DFT results

1. the gas-phase reaction TaCl5 + SiH4 → TaHCl4 + SiH3Cl: r2SCAN-D4//PBE0-D3(BJ) (remark: not checked against measurements) one-step enthalpic barrier at 298 K, measured from the isolated reactants 73.6 kJ mol⁻¹
2. Pca2_1 Hf0.5Zr0.5O2 (010) slab in vacuum (6 cation layers), polar c axis, layer-by-layer Hf/Zr ordering, 1 adsorbed H2O per face per 27 Å² surface unit cell: r2SCAN+rVV10 (remark: this method missed its lab check) specific surface energy (mean of both faces, relative to the crystal and free H2O at 0 K) 1.0 J/m^2, ΔE_ads per H2O vs. the bare slab (exothermic if negative) -2.040 eV
3. a-In–Ga–Zn–O with cation ratio In:Ga:Zn = 5:1:3, O atom (bonded to 2 In and 2 Zn; 3.01 Å from the defect) at interstitial H (charge -1; as a hydroxyl; nearest metals Zn at 2.4 Å, Ga at 2.5 Å, In at 2.6 Å, In at 2.7 Å and In at 2.8 Å): r2SCAN (remark: not checked against measurements; a learned potential made the glass; metals trap two of the electrons, and in HSE06 such forms are almost never as stable as charge +1; without the cell's charged background, about 0.2 eV higher per unit of positive charge; with the core hole its sign may differ) initial-state ΔBE(O 1s) vs. the O mean in the defect-free film 0.20 eV, O 1s binding energy shift without final-state effects, relative to the same atom in the absence of the defect -0.20 eV
4. Cr(CO)6 on amorphous Al2O3 with 7.2 OH/nm², molecular adsorption, coverage 0.90 nm⁻²: HSE06-D3//r2SCAN+rVV10 (remark: not checked against measurements; one small patch, and a learned potential made the glass; the surface is metastable, as it has a lower form; a bond of the surface opens) adsorption energy, negative when adsorption is favourable -0.88 eV
5. Si0.5Ge0.5(100)-(2×1), with one Cl on each dimer atom, reaction Cl* + SiH4 → H* + SiH3Cl, 1.22 nm² cell, gas at 10 Pa: transition-state theory on r2SCAN+rVV10 (remark: this method missed its lab check on sticking probabilities; one random arrangement of the alloy) Arrhenius Ea of the reaction from the adsorbed state at 250 °C 1.30 eV, log10 of the pre-exponential factor for the reaction from the adsorbed state in s⁻¹ at 250 °C 10.6, decadic logarithm of the rate coefficient in s⁻¹ for reaction out of the adsorbed state at 250 °C -2.0, log kb (base 10, backward reaction, s⁻¹) at 250 °C -0.6, base-10 logarithm of the reactive sticking coefficient, 250 °C -14.8
6. cubic yttrium sesquioxide, Sr dopant on an Y site, substitutional site 8a, coordination number 6 with O ligands, mean bond length at the site 2.28 Å: r2SCAN with HSE06 band edges + a polaron self-interaction correction (remark: such peaks were too low in GaN; this method missed its lab check on levels) Eem (radiative e⁻ capture, initial charge 0) 3.60 eV
7. gas-phase reaction Al(C2H5)2(acac) → Al(CH3C(O)CHC(CH2)O)(C2H5) + C2H6, acac: acetylacetonate: rev-vdW-DF2//PBE0-D3(BJ) (remark: not checked against measurements) enthalpy change for the reaction at 298 K 87.0 kJ mol⁻¹
8. [Pb(C6H4O2)(H2O)2] in water, distorted seesaw, singlet, ligand bound by 2 phenolic O; ligand, in any protonation state: catecholate: B3LYP-D4/C-PCM with no outer waters harmonic frequency of the highest-energy normal mode 3833 cm^-1
9. wurtzite GaN (P63mc), interstitial N, charge +2, spin 1/2, about C1 symmetry, nucleus: Ga with 4 N at 1.87 to 2.12 Å, 2.12 Å from the atom with the most spin: PBEsol on HSE06 geometries ⁶⁹Ga nuclear quadrupole coupling eQV_zz/h 84.2 MHz, atomic spin population (Voronoi partitioning) 0.005 electrons
10. monoclinic hafnium(IV) oxide (P2_1/c), Fe dopant on a Hf site, charge -2, spin 2, about C1 symmetry, nucleus: O with 3 Hf at 2.11 to 2.19 Å and 1 Fe at 2.23 Å, 2.23 Å from the atom with the most spin, mean of 2 alike: DD-PBE0 on HSE06 geometries isotropic hyperfine interaction with the oxygen-17 nucleus -7.26 MHz, axial component of the ¹⁷O hyperfine tensor, (A∥ − A_iso)/2 -1.37 MHz, oxygen-17 quadrupole coupling constant (QCC) -0.64 MHz, atomic spin population (Voronoi partitioning) 0.028 electrons
11. clean (100) facet of the cubic polymorph of TaN (distorted structure), surface Ta atom (bonded to 5 N, and to O of the adsorbate; 0.5 Å below the adsorbate-free surface's top heavy atom; one of 2 alike) beside intact adsorbed O2, 0.65 nm⁻² coverage: PBEsol ΔSCF on r2SCAN+rVV10 geometries (remark: its lab check passed, but had no case like this; the thin slab distorts; the surface is metastable, as it has a lower form; the slab is probably too thin, so it may be 0.4 eV off; at best metastable, as a reacted form is lower) ΔBE(Ta 4f7/2) vs. the substrate peak -0.18 eV
12. O vacancy near the interface of HfO2/SiO2 on the Si(110) substrate, in a-HfO2, 2.9 Å from interface 2, the first SiO2–HfO2 interface, 4-fold Hf-coordinated site: r2SCAN (remark: one site in one model; one charge is only metastable; the glass itself may hold the carrier; the defect moves or rebonds away from this site; a nearby site is lower; a lower state of another sort isn't counted; a lower structure may be missing; the same calculation in HSE06 missed its lab check) (+2/0) charge transition level above the Si VBM 1.73 eV
13. a-In2O3, O atom (bonded to 4 In at 2.08 to 2.41 Å), quenched, defect-free, sample ID 4: HSE06 on r2SCAN geometries (remark: such values missed their lab check; a learned potential made the glass) C_Q(¹⁷O) -3.19 MHz
14. carborundum (P6_3mc), H_i at the Si-terminated core of the 90° Shockley partial of a basal-plane dislocation, 4H polytype, Burgers vector 1/3⟨1-100⟩, line along ⟨11-20⟩, glide plane (0001), core structure: glide set, with the single-period reconstruction, one defect per 12.3 Å of line: r2SCAN nearest-neighbour distance of H in the bulk, charge state +1 1.11 Å, q_Löwdin(H), bulk, defect charge +1 0.27 e
15. α-cristobalite SiO2(101) with a surface NH2 density of 4.9 nm⁻², band of the wag of NH2 bonded to Hf and Si (one mode per cell) at the reacting site after the step N-H* + Hf(NEtMe)4 → N-Hf(NEtMe)3* + HNEtMe, in-plane cell area of 1.6 nm²: rev-vdW-DF2 (remark: not checked against measurements; one of several forms of this termination; the product may have lower forms) per-cell infrared absorption intensity for light polarized normal to the surface 7.1 km/mol
16. interstitial H near SiO2 on Si-strained Si0.5Ge0.5(001), 0.4 Å into the amorphous SiO2 from interface 1, bonded to 1 Si at charge +1, bonded to 1 Si at charge -1, Fermi level at the VBM of Si0.5Ge0.5, against H2 molecules: r2SCAN (remark: one site in one model; includes a wider rearrangement of the stack; not checked against measurements) formation energy (q = -1) 0.79 eV